Crystal	Case	Method	Remark	Fermi contact term for ⁶⁹Ga [MHz]	⁶⁹Ga anisotropic hyperfine parameter b (A∥ = a + 2b) [MHz]
hexagonal GaN	iron on the gallium site neighboring hydrogen in an interstitial position, charge +1, spin 5/2, about C3v symmetry, nucleus: Ga with 4 N at 1.94 to 1.95 Å, 3.32 Å from the atom with the most spin, mean of 6 alike	DD-PBE0 on HSE06 geometries	the isotropic part lacks core polarization	9.15	1.37